Computed values

Crystal & Symmetry & Case & Functional & Electronic DOS in a window of about ±0.2 eV centered on the Fermi energy [states/eV per atom] & Mean magnitude of the group velocity on the Fermi surface [10⁵ m/s] & Energy difference ΔE with respect to the unstrained lattice [meV/atom] & Average of the two in-plane principal stresses (tension taken as positive) [GPa] \\
\hline
D022 TaAl3 & I4/mmm & +2% biaxial strain in the (001) plane, other dimensions held & GGA-PBEsol & 0.180 & 3.146 & 13.32 & 6.517 \\